Calculations on a pair of neutral Cd and Bi atoms in vacuum (most stable electronic state found, E = 0 for the dissociated atoms) with scalar-relativistic Hartree-Fock (remark: not checked against measurements; lacks spin-orbit coupling, which matters here) yield a V(r = 1.2 Å) of 150.7 eV, a V(r = 1.3 Å) of 98.85 eV, a V(r = 1.4 Å) of 65.37 eV, a V(r = 1.5 Å) of 43.63 eV, a V(r = 1.6 Å) of 29.46 eV and a V(r = 1.8 Å) of 13.89 eV.
Calculations on a pair of neutral Zn and Pt atoms in vacuum (most stable electronic state found, E = 0 for the dissociated atoms) with scalar-relativistic PBE0 (remark: not checked against measurements; lacks spin-orbit coupling, which matters here) yield a V(r = 1 Å) of 175.1 eV, a V(r = 1.1 Å) of 110.1 eV, a V(r = 1.2 Å) of 69.59 eV, a V(r = 1.3 Å) of 43.77 eV, a V(r = 1.4 Å) of 27.06 eV and a V(r = 1.5 Å) of 16.24 eV.
Calculations on a pair of neutral Sc and Rb atoms in vacuum (most stable electronic state found, E = 0 for the dissociated atoms) with scalar-relativistic Hartree-Fock (remark: not checked against measurements) yield a V(r = 0.25 Å) of 8368.1 eV, a V(r = 0.3 Å) of 5491.2 eV, a V(r = 0.35 Å) of 3827.4 eV, a V(r = 0.4 Å) of 2666.3 eV, a V(r = 0.45 Å) of 1881.7 eV and a V(r = 0.5 Å) of 1372.5 eV.
With scalar-relativistic PBE0, we obtain for a pair of neutral Ar and Ca atoms in vacuum (most stable electronic state found, E = 0 for the dissociated atoms) (remark: not checked against measurements) a V(r = 1.1 Å) of 66.38 eV, a V(r = 1.2 Å) of 47.76 eV, a V(r = 1.3 Å) of 34.18 eV, a V(r = 1.4 Å) of 24.57 eV, a V(r = 1.5 Å) of 17.61 eV and a V(r = 1.6 Å) of 12.53 eV.
Calculations on a pair of neutral Cr and Bi atoms in vacuum (most stable electronic state found, E = 0 for the dissociated atoms) with scalar-relativistic MP2 (remark: not checked against measurements) yield a V(r = 0.45 Å) of 3532.9 eV, a V(r = 0.5 Å) of 2572.5 eV, a V(r = 0.6 Å) of 1409.6 eV, a V(r = 0.7 Å) of 800.9 eV, a V(r = 0.8 Å) of 481.0 eV and a V(r = 0.9 Å) of 304.0 eV.
Calculations on a pair of neutral Mg and Os atoms in vacuum (most stable electronic state found, E = 0 for the dissociated atoms) with scalar-relativistic MP2 (remark: not checked against measurements; lacks spin-orbit coupling, which matters here) yield a V(r = 1.6 Å) of 8.857 eV, a V(r = 1.8 Å) of 3.701 eV, a V(r = 2 Å) of 1.188 eV, a V(r = 2.2 Å) of -0.102 eV and a V(r = 2.4 Å) of -0.582 eV.
Calculations on a pair of neutral Fe and Nb atoms in vacuum (most stable electronic state found, E = 0 for the dissociated atoms) with scalar-relativistic r²SCAN (remark: not checked against measurements) yield a V(r = 1.2 Å) of 29.65 eV, a V(r = 1.3 Å) of 15.26 eV, a V(r = 1.4 Å) of 6.754 eV, a V(r = 1.5 Å) of 1.973 eV, a V(r = 1.6 Å) of -0.502 eV and a V(r = 1.8 Å) of -2.179 eV.
With scalar-relativistic Hartree-Fock, we obtain for a pair of neutral Ti and Ir atoms in vacuum (most stable electronic state found, E = 0 for the dissociated atoms) (remark: not checked against measurements; lacks spin-orbit coupling, which matters here) a V(r = 1 Å) of 138.2 eV, a V(r = 1.1 Å) of 83.87 eV, a V(r = 1.2 Å) of 50.89 eV, a V(r = 1.3 Å) of 30.65 eV, a V(r = 1.4 Å) of 18.42 eV and a V(r = 1.5 Å) of 11.23 eV.
With scalar-relativistic ωB97M-V, we obtain for a pair of neutral F and Te atoms in vacuum (most stable electronic state found, E = 0 for the dissociated atoms) (remark: not checked against measurements) a V(r = 0.5 Å) of 925.1 eV, a V(r = 0.6 Å) of 522.5 eV, a V(r = 0.7 Å) of 314.7 eV, a V(r = 0.8 Å) of 198.3 eV, a V(r = 0.9 Å) of 124.9 eV and a V(r = 1 Å) of 75.12 eV.
With scalar-relativistic Hartree-Fock, we obtain for a pair of neutral Ni and Sb atoms in vacuum (most stable electronic state found, E = 0 for the dissociated atoms) (remark: not checked against measurements) a V(r = 0.7 Å) of 666.3 eV, a V(r = 0.8 Å) of 410.2 eV, a V(r = 0.9 Å) of 260.5 eV, a V(r = 1 Å) of 166.3 eV, a V(r = 1.1 Å) of 104.7 eV and a V(r = 1.2 Å) of 67.39 eV.
Calculations on an isolated pair of neutral Li and I atoms (lowest electronic state found, relative to the separate atoms) with scalar-relativistic PBE0 (remark: not checked against measurements) yield a V(r = 0.8 Å) of 88.31 eV, a V(r = 0.9 Å) of 57.53 eV, a V(r = 1 Å) of 38.79 eV, a V(r = 1.1 Å) of 26.72 eV, a V(r = 1.2 Å) of 18.34 eV and a V(r = 1.3 Å) of 12.19 eV.
With scalar-relativistic CCSD(T), we obtain for a pair of neutral Na and Re atoms in vacuum (most stable electronic state found, E = 0 for the dissociated atoms) (remark: not checked against measurements) a V(r = 0.3 Å) of 5008.7 eV, a V(r = 0.35 Å) of 3334.4 eV, a V(r = 0.4 Å) of 2314.5 eV, a V(r = 0.45 Å) of 1654.9 eV, a V(r = 0.5 Å) of 1202.8 eV and a V(r = 0.6 Å) of 653.4 eV.
Calculations on an isolated pair of neutral Ca and In atoms (lowest electronic state found, relative to the separate atoms) with scalar-relativistic MP2 (remark: not checked against measurements) yield a V(r = 0.3 Å) of 6706.7 eV, a V(r = 0.35 Å) of 4517.8 eV, a V(r = 0.4 Å) of 3171.9 eV, a V(r = 0.45 Å) of 2301.8 eV, a V(r = 0.5 Å) of 1718.3 eV and a V(r = 0.6 Å) of 1001.6 eV.
With scalar-relativistic MP2, we obtain for a pair of neutral Co and Pd atoms in vacuum (most stable electronic state found, E = 0 for the dissociated atoms) (remark: not checked against measurements) a V(r = 0.7 Å) of 559.9 eV, a V(r = 0.8 Å) of 321.7 eV, a V(r = 0.9 Å) of 192.6 eV, a V(r = 1 Å) of 117.7 eV, a V(r = 1.1 Å) of 72.13 eV and a V(r = 1.2 Å) of 44.15 eV.
With scalar-relativistic CCSD(T), we obtain for a pair of neutral Sr and Pb atoms in vacuum (most stable electronic state found, E = 0 for the dissociated atoms) (remark: not checked against measurements) a V(r = 0.45 Å) of 5123.2 eV, a V(r = 0.5 Å) of 3659.8 eV, a V(r = 0.6 Å) of 2010.9 eV, a V(r = 0.7 Å) of 1188.7 eV, a V(r = 0.8 Å) of 723.3 eV and a V(r = 0.9 Å) of 448.6 eV.
Calculations on a pair of neutral Cl and Cr atoms in vacuum (most stable electronic state found, E = 0 for the dissociated atoms) with scalar-relativistic MP2 (remark: not checked against measurements) yield a V(r = 0.2 Å) of 7853.7 eV, a V(r = 0.25 Å) of 5009.2 eV, a V(r = 0.3 Å) of 3283.7 eV, a V(r = 0.35 Å) of 2239.2 eV, a V(r = 0.4 Å) of 1575.6 eV and a V(r = 0.45 Å) of 1137.0 eV.
With scalar-relativistic MP2, we obtain for a pair of neutral Ga and I atoms in vacuum (most stable electronic state found, E = 0 for the dissociated atoms) (remark: not checked against measurements) a V(r = 0.7 Å) of 787.1 eV, a V(r = 0.8 Å) of 478.2 eV, a V(r = 0.9 Å) of 290.8 eV, a V(r = 1 Å) of 179.7 eV, a V(r = 1.1 Å) of 113.8 eV and a V(r = 1.2 Å) of 73.66 eV.
With scalar-relativistic PBE0, we obtain for a pair of neutral Fe and Ru atoms in vacuum (most stable electronic state found, E = 0 for the dissociated atoms) (remark: not checked against measurements) a V(r = 2 Å) of -1.356 eV.
With scalar-relativistic CCSD(T), we obtain for an isolated pair of neutral P and V atoms (lowest electronic state found, relative to the separate atoms) (remark: not checked against measurements) a V(r = 0.45 Å) of 1001.6 eV, a V(r = 0.5 Å) of 747.8 eV, a V(r = 0.6 Å) of 446.3 eV, a V(r = 0.7 Å) of 284.4 eV, a V(r = 0.8 Å) of 178.7 eV and a V(r = 0.9 Å) of 108.6 eV.
Calculations on a pair of neutral Na and Mg atoms in vacuum (most stable electronic state found, E = 0 for the dissociated atoms) with scalar-relativistic Hartree-Fock (remark: not checked against measurements) yield a V(r = 0.1 Å) of 9939.4 eV, a V(r = 0.125 Å) of 6985.6 eV, a V(r = 0.15 Å) of 5172.7 eV, a V(r = 0.2 Å) of 3115.0 eV, a V(r = 0.25 Å) of 1994.1 eV and a V(r = 0.3 Å) of 1323.4 eV.
Calculations on an isolated pair of neutral Al and Nb atoms (lowest electronic state found, relative to the separate atoms) with scalar-relativistic LDA (remark: not checked against measurements) yield a V(r = 1.8 Å) of 1.401 eV, a V(r = 2 Å) of -0.709 eV, a V(r = 2.2 Å) of -2.147 eV and a V(r = 2.4 Å) of -2.707 eV.
Calculations on a pair of neutral H and Ag atoms in vacuum (most stable electronic state found, E = 0 for the dissociated atoms) with scalar-relativistic Hartree-Fock (remark: not checked against measurements) yield a V(r = 0.25 Å) of 617.5 eV, a V(r = 0.3 Å) of 421.9 eV, a V(r = 0.35 Å) of 294.1 eV, a V(r = 0.4 Å) of 207.5 eV, a V(r = 0.45 Å) of 148.0 eV and a V(r = 0.5 Å) of 106.8 eV.
Calculations on a pair of neutral K and Bi atoms in vacuum (most stable electronic state found, E = 0 for the dissociated atoms) with scalar-relativistic r²SCAN (remark: not checked against measurements) yield a V(r = 0.7 Å) of 751.9 eV, a V(r = 0.8 Å) of 464.5 eV, a V(r = 0.9 Å) of 300.4 eV and a V(r = 1 Å) of 200.4 eV.
Calculations on a pair of neutral Pt and Au atoms in vacuum (most stable electronic state found, E = 0 for the dissociated atoms) with scalar-relativistic Hartree-Fock (remark: not checked against measurements) yield a V(r = 1 Å) of 346.9 eV and a V(r = 1.1 Å) of 219.9 eV.